DFT results

a-InGaZnO (In:Ga:Zn = 1:1:4), metal atom (of those within 4 Å) whose 1s level changes most at interstitial H (charge +1) by HSE06 on r2SCAN geometries (remark: such values missed their lab check; a learned potential made the glass; some sites include a lasting rearrangement of the glass) → upper end of the range of unsigned ⁷¹Ga quadrupole couplings C_Q at 4 such gallium sites 23.7 MHz, 1σ width of the distribution of ⁷¹Ga quadrupolar coupling magnitudes C_Q over 4 sites where that atom is gallium 6.5 MHz
InGaZnO$_4$ (amorphous, low density, 5.24 g/cm³), metal with a share of the trapped electrons at an O vacancy (charge 0) by HSE06 on r2SCAN geometries (remark: such values missed their lab check; a learned potential made the glass; some sites aren't minima in HSE06; some sites include a lasting rearrangement of the glass) → arithmetic mean of the unsigned ⁷¹Ga quadrupole couplings C_Q (eQV_zz/h) at 26 such gallium sites 21.3 MHz, min abs(C_Q) of ⁷¹Ga for 26 sites with Ga as that atom 9.9 MHz, upper end of the range of unsigned ⁷¹Ga quadrupole couplings C_Q at 26 such gallium sites 37.9 MHz, 1σ width of the distribution of ⁷¹Ga quadrupolar coupling magnitudes C_Q over 26 sites where that atom is gallium 7.6 MHz
amorphous Ga$_2$O$_3$ (a-Ga$_2$O$_3$), nearest metal to an H on metal at interstitial H (charge -1) by HSE06 on r2SCAN geometries (remark: such values missed their lab check; a learned potential made the glass; some sites aren't minima in HSE06; some sites include a lasting rearrangement of the glass; most sites probably have a lower form) → arithmetic mean of the unsigned ⁷¹Ga quadrupole couplings C_Q (eQV_zz/h) at 33 such gallium sites 25.2 MHz, min abs(C_Q) of ⁷¹Ga for 33 sites with Ga as that atom 6.7 MHz, upper end of the range of unsigned ⁷¹Ga quadrupole couplings C_Q at 33 such gallium sites 47.4 MHz, 1σ width of the distribution of ⁷¹Ga quadrupolar coupling magnitudes C_Q over 33 sites where that atom is gallium 9.8 MHz, average absolute ⁷¹Ga C_Q of the 18 Ga sites with 3 O bonds and 1 H bonds 25.0 MHz, average absolute ⁷¹Ga C_Q of the 12 Ga sites with 4 O bonds and 1 H bonds 26.0 MHz
amorphous In-Ga-Zn oxide (In:Ga:Zn = 4:1:1), metal atom (of those within 4 Å) whose 1s level changes most at interstitial H (charge +1) by LAK on r2SCAN geometries (remark: such values missed their lab check; a learned potential made the glass; some sites aren't minima in HSE06; some sites include a lasting rearrangement of the glass) → arithmetic mean of the unsigned ⁷¹Ga quadrupole couplings C_Q (eQV_zz/h) at 4 such gallium sites 22.4 MHz, min abs(C_Q) of ⁷¹Ga for 4 sites with Ga as that atom 17.4 MHz, upper end of the range of unsigned ⁷¹Ga quadrupole couplings C_Q at 4 such gallium sites 27.7 MHz, 1σ width of the distribution of ⁷¹Ga quadrupolar coupling magnitudes C_Q over 4 sites where that atom is gallium 4.4 MHz
amorphous In-Ga mixed oxide with a molar In-to-Ga ratio of 3:1, nearest metal to an H on metal at interstitial H (charge -1) by r2SCAN meta-GGA (remark: such values missed their lab check; a learned potential made the glass; some sites include a lasting rearrangement of the glass; most sites probably have a lower form) → arithmetic mean of the unsigned ⁷¹Ga quadrupole couplings C_Q (eQV_zz/h) at 8 such gallium sites 19.9 MHz, min abs(C_Q) of ⁷¹Ga for 8 sites with Ga as that atom 10.5 MHz, upper end of the range of unsigned ⁷¹Ga quadrupole couplings C_Q at 8 such gallium sites 29.9 MHz, 1σ width of the distribution of ⁷¹Ga quadrupolar coupling magnitudes C_Q over 8 sites where that atom is gallium 6.4 MHz, average absolute ⁷¹Ga C_Q of the 4 Ga sites with 3 O bonds and 1 H bonds 22.8 MHz, average absolute ⁷¹Ga C_Q of the 4 Ga sites with 4 O bonds and 1 H bonds 17.0 MHz
a-InGaZnO (In:Ga:Zn = 4:2:3), metal with a share of the trapped electrons at an O vacancy holding one H (charge -1; with two electrons trapped on metals) by LAK on r2SCAN geometries (remark: such values missed their lab check; a learned potential made the glass; most sites may ionize in a larger cell; some sites include a lasting rearrangement of the glass; most sites are probably less stable than at charge +1) → arithmetic mean of the unsigned ⁷¹Ga quadrupole couplings C_Q (eQV_zz/h) at 5 such gallium sites 23.7 MHz, min abs(C_Q) of ⁷¹Ga for 5 sites with Ga as that atom 17.1 MHz, upper end of the range of unsigned ⁷¹Ga quadrupole couplings C_Q at 5 such gallium sites 33.9 MHz, 1σ width of the distribution of ⁷¹Ga quadrupolar coupling magnitudes C_Q over 5 sites where that atom is gallium 7.5 MHz
amorphous In-Ga-Zn oxide (In:Ga:Zn = 2:3:1), nearest metal to an H on metal at an O vacancy holding two H (charge 0) by HSE06 on r2SCAN geometries (remark: such values missed their lab check; a learned potential made the glass; some sites include a lasting rearrangement of the glass) → arithmetic mean of the unsigned ⁷¹Ga quadrupole couplings C_Q (eQV_zz/h) at 9 such gallium sites 19.2 MHz, min abs(C_Q) of ⁷¹Ga for 9 sites with Ga as that atom 7.1 MHz, upper end of the range of unsigned ⁷¹Ga quadrupole couplings C_Q at 9 such gallium sites 30.1 MHz, 1σ width of the distribution of ⁷¹Ga quadrupolar coupling magnitudes C_Q over 9 sites where that atom is gallium 7.0 MHz